DFT results

Ba2GaGeAs (P21/m) was studied in r²SCAN+rVV10, where its V_zz at the Ge nucleus equals 3.81 ×10²¹ V/m².
Within r²SCAN+SOC, FeAu2ScO6 (C2/c, #15) is found to have a MAE per unit volume of 0.11 MJ/m³ and an E_MCA of 0.084 meV per magnetic atom.
Within r2SCAN, Pd3Se2 (R32, #155) is found to have a √⟨u_c²⟩ of Pd at 298 K of 0.085 angstrom, a 298 K rms displacement ⟨u_⊥c²⟩^(1/2) of palladium atoms of 0.090 angstrom, a √⟨u_c²⟩ of Se at 298 K of 0.082 angstrom and a 298 K rms displacement ⟨u_⊥c²⟩^(1/2) of selenium atoms of 0.083 angstrom.
Y2Fe3Al (P63/mmc) was studied in r²SCAN+SOC, where its MAE per unit volume equals 0.39 MJ/m³ and its E_MCA equals 0.084 meV per magnetic atom.
Within r2SCAN, the 197Au Mössbauer spectrum of MgAu2In (P2/m) is found to have an Au quadrupole splitting of -0.91 mm/s, a V_zz at the Au nucleus of -8.55 ×10²¹ V/m² and a η_Q(Au) of 0.02.
Within r2SCAN, 197Au Mössbauer spectroscopy of Mg2Pd5Au2 (C2/m, #12) is found to have an Au quadrupole splitting of 0.89 mm/s, a V_zz at the Au nucleus of 8.32 ×10²¹ V/m² and a η_Q(Au) of 0.24.
Sr3V2O3S4 (P6_3, #173) was studied in r2SCAN, where its rms atomic displacement of strontium per Cartesian direction at 298 K equals 0.115 angstrom, its rms atomic displacement of vanadium per Cartesian direction at 298 K equals 0.092 angstrom, its rms atomic displacement of oxygen per Cartesian direction at 298 K equals 0.122 angstrom and its rms atomic displacement of sulfur per Cartesian direction at 298 K equals 0.107 angstrom.
Na2ZnB6O11 (C2/c, #15) (at 300 K) was studied in r2SCAN, where its lattice thermal conductivity along the a axis equals 1.0 W m⁻¹ K⁻¹.
Within r²SCAN+U shifted to the HSE06 gap, V3O7 (P2_1, #4) is found to have a theoretical absorption edge offset above E_g of 0.13 eV and an α_dir(589 nm) of 8.3 per μm.
LaNiAuGe2 (I-4m2) was studied in r2SCAN, where its V_zz at the La nucleus equals -0.01 ×10²¹ V/m² and its V_zz at the Au nucleus equals -1.20 ×10²¹ V/m².
Within r2SCAN, 193Ir Mössbauer spectroscopy of Mg3IrPd2In3 (P-62m, #189) is found to have an Ir quadrupole splitting of 2.25 mm/s, a V_zz at the Ir nucleus of 14.6 ×10²¹ V/m² and a η_Q(Ir) of 0.00.
Within r²SCAN+SOC, Ba3Bi2Te2S4 (R-3m) (remark: The undoped crystal's own electrons and holes change the coefficient by 10 μV/K or more up to 10¹⁸ per cm³ at 300 K, up to 10¹⁹ at 600 K and up to 10²⁰ at 900 K, and the second set's often at heavier doping and lower temperature too. Those values, of which some even have their sign reversed, hang on the gap, and on giving electrons and holes the same relaxation time. r2SCAN usually makes a gap too narrow. HSE06 gives these bands a gap of 0.33 eV) is found to have an undoped conductivity σ divided by scattering time τ at 300 K of 0.021 ×10¹⁸ per Ω m s, an undoped conductivity σ divided by scattering time τ at 600 K of 0.35 ×10¹⁸ per Ω m s and an undoped conductivity σ divided by scattering time τ at 900 K of 0.98 ×10¹⁸ per Ω m s.
193Ir Mössbauer spectroscopy of Zr3Ir2PdZn2Al (Amm2, #38) was studied in r2SCAN, where its Ir quadrupole splitting equals 5.78 mm/s, its V_zz at the Ir nucleus equals 37.3 ×10²¹ V/m² and its η_Q(Ir) equals 0.15.
Within r2SCAN, KAu2O4 (I41/a) is found to have a V_zz at the Au nucleus of 16.2 ×10²¹ V/m² and a η_Q(Au) of 0.33.
Within r²SCAN with HSE06 band edges, the hydrogen interstitial (H_i) in Mg4ZnO5 (C2/m, #12) (in the growth that favours it most) is found to have a defect formation energy at the valence band maximum (q = +1) of -0.78 eV.
ZnSnP2 (101) [I-42d] on CuInSe2 (101) [I-42d], fit 2 was studied in HSE06 (remark: this method missed its lab check), where its hole barrier from ZnSnP2 into CuInSe2 equals 0.06 eV.
Within r2SCAN, La4Pd (I4/m) is found to have a V_zz at the La nucleus of 6.68 ×10²¹ V/m², a η_Q(La) of 0.34, a magnitude of the La quadrupole coupling constant of 33.3 MHz, a max. NQR freq. (La) of 7.05 MHz, a V_zz at the Pd nucleus of 3.56 ×10²¹ V/m² and a η_Q(Pd) of 0.00.
Within r2SCAN, Co2NiPtAl4 (R-3m, #166) is found to have a η_Q(Pt) of 0.00.
Within r²SCAN+rVV10 shifted to the HSE06 gap, Fr2IrCl6 (Fm-3m, #225) is found to have an α_dir(589 nm) of 0.00 per μm and a maximum theoretical PV efficiency for a 0.5-micrometer-thick absorber (direct absorption only) of 18.3 %.
Within r²SCAN+rVV10, a random solid solution of (V0.625Mn0.375)2O5 (Pmmn, #59) is found to have a mean absolute spin magnetic moment within Mn atomic spheres of 1.48 Bohr magnetons.
Na3Sc(BO3)2 (P21/c) (at 300 K) was studied in r2SCAN, where its c-axis lattice thermal conductivity of a single 100 nm grain equals 1.1 W m⁻¹ K⁻¹.
Ti4VFe (C2/m, #12) was studied in r2SCAN, where its mean local plus induced spin moment per V atom equals 1.58 Bohr magnetons and its mean local plus induced spin moment per Fe atom equals 1.38 Bohr magnetons.
LaPdGa2Si (Imm2, #44) was studied in r2SCAN, where its second-order elastic constant C44 equals 44.2 GPa and its second-order elastic constant C55 equals 33.3 GPa.
AgSn2SeS3 (R-3m) was studied in r²SCAN+rVV10, where its bulk modulus B_0 equals 42 GPa.
Pu2N2Se (P6_3/mmc, #194) was studied in r2SCAN, where its Pu–N nearest-neighbor distance equals 2.26 angstrom and its Pu–Se nearest-neighbor distance equals 3.04 angstrom.
LaMg3Pt (P2_1/m, #11) was studied in r2SCAN, where its η_Q(La) equals 0.23, its V_zz at the Pt nucleus equals 27.7 ×10²¹ V/m² and its η_Q(Pt) equals 0.71.
Holes in Mg2PtSi (P63/mmc) was studied in r²SCAN+SOC (remark: The undoped crystal's own electrons and holes change the coefficient by 10 μV/K or more up to 10²¹ per cm³ at 300 K, up to 10²¹ at 600 K and up to 10²¹ at 900 K, and the second set's often at heavier doping and lower temperature too. Those values hang on the overlap, and on giving electrons and holes the same relaxation time), where its absolute Seebeck coefficient S(T = 900 K) at doping level N = 1e+21 cm⁻³ equals 4 uV/K.
Within r2SCAN, K6Au2HgO (C2/m) is found to have a magnitude of the Hg quadrupole coupling constant of 196 MHz and a max. NQR freq. (Hg) of 100 MHz.
PuSnBr5 (P-1, #2) was studied in r²SCAN+rVV10, where its Br 4p orbital occupancy per atom equals 5.3 and its Br 4p-band center vs. VBM (occupied states) equals -2.52 eV.
Within r2SCAN, HgGeF6 (R-3, #148) is found to have a V_zz at the Hg nucleus of -1.28 ×10²¹ V/m², a η_Q(Hg) of 0.00, a magnitude of the Hg quadrupole coupling constant of 12.0 MHz and a max. NQR freq. (Hg) of 6.01 MHz.
Ni4Pd3Pt2 (C2/m, #12) was studied in r2SCAN, where its V_zz at the Pt nucleus equals 4.14 ×10²¹ V/m² and its η_Q(Pt) equals 0.46.
Within r2SCAN, ErGa2 on a β-Ga2O3 (001) substrate is found to have a specific interface energy γ_i of -0.74 J/m².